Simulation summary

## AlAgU (P6$_3$/mmc)
PBEsol results
DOS within ~0.2 eV of E$_F$: 1.382 states/eV per atom
spin polarization near the Fermi level: 44.54 %
Voigt–Reuss–Hill shear modulus: 59.97 GPa
Young's modulus E in the Hill approximation: 151.5 GPa
second-order elastic constant C$_{11}$: 188.9 GPa
second-order elastic constant C$_{12}$: 86.00 GPa

## CdHg3MgTe5 (R3m)
r²SCAN results
remark: doubtful: the gap is so narrow that the bands may be crossed or inverted
theoretical E$_{gap}$: 0.1 eV

## C$_2$As$_2$F$_{12}$N$_2$Te$_4$ (P2$_1$/c)
BEEF-vdW results
remark: doubtful
hole eff. mass (directional harmonic avg.): 6.067 m₀

## AlInO$_3$ (R3c), (10$\bar{1}$0) biaxial strain, ε$_∥$ = -3%, ε$_⊥$ = 0
HSE06 results
theoretical direct gap E$_g$,dir: 4.339 eV